Computed values

| crystal | space group | case | expt. | method | remark | result |
|---|---|---|---|---|---|---|
| Ni₃PdInBi | P6̄m2, hexagonal | - | - | PBEsol | - | density of states within about 0.2 eV of the Fermi level 0.757 states/eV per atom |
| CrRuFeAl | F-43m | - | - | MACE-MPA-0 (machine-learned potential) | - | lowest optical phonon at the zone centre (negative if imaginary) 136.9 cm⁻¹ |
| Cs₅AuO₂Te | P4/mmm, tetragonal | ε = +1.5% along [001], all other strain components zero | - | SCAN+rVV10 | - | median energy of the optical transitions 5.982 eV |
| ScHfZr₆ | P6̄m2, hexagonal | - | - | r2SCAN | - | density of states within about 0.2 eV of the Fermi level 0.664 states/eV per atom |
| monoclinic Ba₂BiTaO₆ | - | ε = -4.5% along [010], all other strain components zero | - | GLLB-SC | - | mean electron mass 0.58 electron masses |
| LiCdInSe₃ | Cm, monoclinic | (010) in-plane biaxial strain of +3% | - | HSE06 | - | lattice constant a 14.53 Å; lattice constant b 4.158 Å; lattice constant c 6.208 Å; density 4.609 g/cm³; mean distance to the nearest neighbour 2.595 Å; shortest distance from Cd to its first shell of neighbours 2.647 Å |
| Ba₂Mn₂Rh₂As₃P | C2, monoclinic | 4.5 GPa | - | PBEsol+DMFT | - | largest lasting moment of a d shell in the paramagnet 1.092 μB; largest instantaneous moment of a d shell 2.297 μB; mass enhancement of the quasiparticles 1.919 |
| RaPtCl₆ | R3̄m, rhombohedral | - | - | PBEsol | - | median energy of the optical transitions 5.670 eV |
| Fe₄PdPtB₄ | P4/m, tetragonal | ferromagnetically ordered | - | LDA | - | net moment 0.72 μB per atom |
| Hf₃Ru₄Zn | R3̄m, rhombohedral | (0001) in-plane biaxial strain of +2% | - | r2SCAN | - | lattice constant a 4.593 Å; lattice constant c 21.45 Å; density 12.78 g/cm³; mean distance to the nearest neighbour 2.637 Å; shortest distance from Ru to its first shell of neighbours 2.615 Å; longest distance from Ru to its first shell of neighbours 3.209 Å |
| Fe₂CoNiGe₈ | Immm, orthorhombic | (010) in-plane biaxial strain of -1.6% | - | AM05 | - | calculated band gap 0.00 eV |
| PdNiCuSn | Pmmm | +2.4% shear strain between [001] and [010] | - | PBEsol | without LO-TO splitting | top optical phonon 232 cm⁻¹ |
| Au3Cu | Pmmn | +0.8% biaxial strain in the (001) plane | unstrained Au3Cu (ordered L1_2, Pm-3m): band gap 0 eV (metallic, no gap) | HSE06 | - | calculated band gap 0.00 eV |
| Ga4Al3N3As4 | Imm2 | +3% biaxial strain in the (010) plane | - | r2SCAN | - | volume 17.7 Å³ per atom |
| GaAlSe3 | Cmc21 | - | - | r²SCAN+D4 | - | calculated smallest direct gap 2.289 eV |
| Al₄ZrTi₂O₁₂ | R3̄, rhombohedral | - | - | r2SCAN | doubtful | hole mass (harmonic mean over directions) 1.648 m_e |
| Fe3Mn2Pt4Ni3 | P2/m | - | - | PBEsol | not the ground state | net moment 1.47 μB per atom |
| Nb₇Ni | R3̄m, rhombohedral | +1% axial strain in the [112̄0] direction | - | GFN1-xTB (tight binding) | - | volume 18.7 Å³ per atom |
| InGaAl8As4P6 | Pm | -1.5% biaxial strain in the (001) plane | - | r2SCAN | - | volume 21.4 Å³ per atom |
| Ru₈Si | I4/mmm, tetragonal | - | - | PBEsol | - | energy of formation 0.00 eV per atom |
| NiIrPt | Imma | at 4.5 GPa | - | PBEsol+DMFT | - | largest lasting moment of a d shell in the paramagnet 0.146 μB; largest instantaneous moment of a d shell 1.040 μB; mass enhancement of the quasiparticles 1.179 |
| MnP-type ZrTe | - | 1 GPa | - | HSE12s | - | density of states within about 0.2 eV of the Fermi level 0.312 states/eV per atom |
| VSiC₂ | R3m, rhombohedral | - | - | r2SCAN | - | volume 10.9 Å³ per atom |
| AgTaO₃ | Pm3̄m, cubic | - | - | PBEsol | - | hole mass (harmonic mean over directions) 1.670 m_e; shear modulus (Hill average) 91.64 GPa; Young's modulus (Hill average) 241.6 GPa; elastic constant C11 453.6 GPa; elastic constant C12 105.6 GPa |